Computed values

crystal & system & method & remark & result \\
\hline
3-atom Ta cluster on bare Ti-terminated TiN(111) & lowest form found, unreacted with the surface & r2SCAN+rVV10 & this method missed its lab check; the slab's magnetism may be an artefact & energy per atom relative to the bulk metal 1.33 eV; E$_{b}$ = (E$_{slab}$ + n E$_{atom}$ − E$_{cluster}$/slab)/n 6.97 eV \\
5-atom W nucleus on low-cristobalite SiO$_{2}$(101) covered with 4.9 Si-CH$_{3}$ moieties per nm² & lowest form found, unreacted with the surface & rev-vdW-DF2 & the same calculation in r2SCAN+rVV10 missed its lab check & energy per atom relative to the bulk metal 3.90 eV; E$_{b}$ = (E$_{slab}$ + n E$_{atom}$ − E$_{cluster}$/slab)/n 4.83 eV \\
6-atom tungsten nucleus on the clean monoclinic HfO$_{2}$(-111) surface & lowest form found, unreacted with the surface & rev-vdW-DF2 & the same calculation in r2SCAN+rVV10 missed its lab check; the program warned about an electronic state & energy per atom relative to the bulk metal 2.70 eV; E$_{b}$ = (E$_{slab}$ + n E$_{atom}$ − E$_{cluster}$/slab)/n 6.03 eV \\
a 6-atom Cu cluster on Si(111), with one CH3 on each top Si atom & lowest form found, unreacted with the surface & PBEsol & the same calculation in r2SCAN+rVV10 missed its lab check & energy per atom relative to the bulk metal 1.80 eV; E$_{b}$ = (E$_{slab}$ + n E$_{atom}$ − E$_{cluster}$/slab)/n 2.28 eV; dissociation energy into adsorbed 4-atom and 2-atom clusters 2.60 eV; dissociation energy into adsorbed 3-atom and 3-atom clusters 3.64 eV \\
Ag2 on S-deficient monolayer MoS$_{2}$ (freestanding, one S vacancy per 16 top S sites) & lowest form found, unreacted with the surface & PBEsol & the same calculation in r2SCAN+rVV10 missed its lab check; a much lower form may have been missed; the flat form isn't level & energy per atom relative to the bulk metal 1.20 eV; E$_{b}$ = (E$_{slab}$ + n E$_{atom}$ − E$_{cluster}$/slab)/n 1.89 eV \\
Pt(111)-supported Ru2 cluster & lowest form found, unreacted with the surface & r2SCAN+rVV10 & this method missed its lab check; the program warned about an electronic state; its magnetic state differs between methods & energy per atom relative to the bulk metal 1.74 eV; E$_{b}$ = (E$_{slab}$ + n E$_{atom}$ − E$_{cluster}$/slab)/n 4.93 eV \\
adsorbed rhenium cluster of 6 atoms on single-layer WSe$_{2}$ & lowest form found, unreacted with the surface & PBEsol & the same calculation in r2SCAN+rVV10 missed its lab check & energy per atom relative to the bulk metal 3.36 eV; E$_{b}$ = (E$_{slab}$ + n E$_{atom}$ − E$_{cluster}$/slab)/n 5.42 eV \\